Computed values

CCSD(T)//ωB97X-D3(BJ) run on fragmentation of a free PtS molecule into the Pt⁻ anion and atomic sulfur upon electron capture (remark: not checked against measurements; includes a large, rough spin-orbit shift) finished: thermochemical reaction threshold ΔE(0 K) = 1.87 eV
PBEsol ΔSCF on r²SCAN+rVV10 geometries run on bare (0001) surface of α-Al2O3, Nb atom (in Cl4Nb; bonded to 4 Cl, and to 3 O of the surface) of reacted NbCl5 (split into Cl4Nb (on Al and O) and Cl (on Al)), areal coverage of 0.73 per square nanometer (remark: not checked against measurements; other products may be lower; less sure, as electrons probably drifted into a level that the hole pulls down; less sure for a transition metal in a compound) finished: Nb 3d5/2 BE shift from Nb with 5 bonded Cl neighbors in NbCl5 vapor = -1.94 eV
r²SCAN run on the (11-23)[1-100] symmetric tilt grain boundary in hcp Zr (remark: not checked against measurements) finished: work of cohesion of the perfect crystal across the grain-boundary planes = 3.84 J/m^2
HSE06 + Boltzmann transport with a constant mean free path run on La4Pb3 [I-43d], r²SCAN geometry (remark: the same calculation in r2SCAN missed its lab check; its Fermi surface is small, so slight doping could change this greatly; it has a gap, or nearly one, in some functional, so may be no metal; the mean Hall coefficient's sign depends on the scattering that is assumed) finished: weak-field ordinary Hall coefficient at 295 K = -300 ×10⁻¹⁰ m³/C
r²SCAN + spin-orbit coupling run on AuTe2Cl [Cmcm], r2SCAN structure, axes a < c < b (remark: without dispersion, so weakly bound layers or chains may lie too far apart; its Fermi surface is small, so slight doping could change this greatly) finished: Sharvin conductance per unit area through the (001) plane = 0.0442 ×10¹⁵ S/m², Sharvin conductance per unit area through the (100) plane = 0.0543 ×10¹⁵ S/m², Sharvin conductance per unit area through the (010) plane = 0.00702 ×10¹⁵ S/m², Sharvin conductance per unit area through the (110) plane = 0.0515 ×10¹⁵ S/m², Sharvin conductance per unit area through the (101) plane = 0.0555 ×10¹⁵ S/m², Sharvin conductance per unit area through the (011) plane = 0.0363 ×10¹⁵ S/m²
binary-encounter-Bethe (BEB) theory on Hartree-Fock orbitals with an ωB97M-V threshold run on gaseous WH4, name: tungsten tetrahydride (remark: not checked against measurements; Hartree-Fock's electronic state may differ from DFT's) finished: electron-impact TICS at 70 eV = 7.34 Å², electron-impact TICS at 100 eV = 6.94 Å², electron-impact TICS at 200 eV = 5.33 Å², electron-impact TICS at 500 eV = 3.06 Å², electron-impact TICS at 1000 eV = 1.84 Å²
r²SCAN run on R3m InGaZnO4 with 25% of the Ga atoms replaced by Sc (3.1×10²¹ cm⁻³), crystal with separate Ga and Zn layers, neutral dopants in a periodic supercell, undoped r2SCAN lattice parameters, without SOC (remark: not checked against measurements) finished: folding-corrected conduction band slope dE/dk relative to the undoped band's, at the energy one electron per dopant would fill up to = 1.02, conduction-band unfolding weight at the nominal Fermi energy for one electron per impurity = 92 %, relative Sc weight in conduction-band states at the one-electron-per-dopant filling level = 1.3 %, conduction-band character from the original atom on the dopant site before substitution, at the one-electron-per-dopant Fermi level = 4.3 %
optB88-vdW on rev-vdW-DF2 geometries run on bare (001)-oriented monoclinic WO3 surface, ordered monolayer of the alcohol C4H10O (R-OH → RO* + H*, R = butyl, H* on a surface anion), Γ = 3.69 molecules nm⁻², 2/cell (remark: this kind of calculation missed its lab check; such changes were mostly too negative; protons moved, so the layer isn't quite the equation's product) finished: coating-induced work function change Δφ from the vacuum level shift under flat-band conditions = -2.05 eV
GGA-PBEsol run on H/Si(001)-(2×1) (fully covered apart from the reacting sites), band of the symmetric C-H stretch of CH3 bonded to Si (one mode per cell) at the reacting site after the step SiH3CH3(g) → SiH2CH3* + H* (at the two atoms of one dimer (bare Ge and bare Ge)), lateral cell size 2.4 nm² (remark: the product may have lower forms) finished: ω_harm = 2954 cm-1
HSE06 run on InAl7N8 [Cm], interstitial W, an ordered alloy (remark: a lower state may be missing; a further charge may be stable; this method missed its lab check) finished: lowest stable charge state = 0.00 e
scalar-relativistic r²SCAN run on single gas-phase pair of neutral H and Fe atoms, interaction energy as a fraction of the bare internuclear repulsion, lowest state identified (remark: not checked against measurements) finished: screening function at r = 0.25 Å = 0.263, screening function at r = 0.3 Å = 0.208, screening function at r = 0.35 Å = 0.163, screening function at r = 0.4 Å = 0.129, screening function at r = 0.45 Å = 0.103, screening function at r = 0.5 Å = 0.0823
r²SCAN run on wurtzite AlN with B on 4.17% of the cation sites, (0001) film at +3% biaxial strain, one quasi-random Al46B2N48 cell, single domain (remark: the same calculation in r2SCAN+rVV10 missed its lab check) finished: effective d33 of a film clamped by its substrate, along the film normal = 6.86 pm/V